DFT results

formula; system; functional; average bond distance r(W–F) [angstrom]; d_avg(W–OH) [angstrom]; average W–OH₂ bond length [angstrom]; number of hydrogen bonds donated to outer-sphere water molecules; number of HOH···solute hydrogen bonds from the outer waters
aqueous [WF4(OH)(H2O)]⁻; octahedral, triplet; B3LYP-D4/C-PCM with 12 explicit outer waters; 2.005; 1.950; 2.153; 3; 7